First-principles data

We ran harmonic transition-state theory on rev-vdW-DF2 on the reaction PH3* → PH2* + H* on Ru(0001) (remark: this method missed its lab check on barriers; the saddle is mainly another motion than the bond's breaking) and found that its log10 of the forward rate constant in s⁻¹ at 200 °C is 11.3, its log10 of the forward rate constant in s⁻¹ at 300 °C is 11.4, its log10 of the forward rate constant in s⁻¹ at 400 °C is 11.5, its log10 of the reverse rate constant in s⁻¹ at 300 °C, per site at unit coverages is 0.5 and its log10 of the reaction probability per incident gas molecule at 300 °C is 0.0. We ran harmonic transition-state theory on rev-vdW-DF2 on the CH₃CHC(O)CCHC + O → CH₂CHC(O)CCHC + OH reaction with all species adsorbed on Mo(110) (remark: this method missed its lab check on barriers) and found that its log10 of the forward rate constant in site⁻¹ s⁻¹ at 200 °C and unit coverages is -1.0, its log10 of the forward rate constant in site⁻¹ s⁻¹ at 300 °C and unit coverages is 1.4, its log10 of the forward rate constant in site⁻¹ s⁻¹ at 400 °C and unit coverages is 3.1 and its log10 of the reverse rate constant in s⁻¹ at 300 °C, per site at unit coverages is 6.1.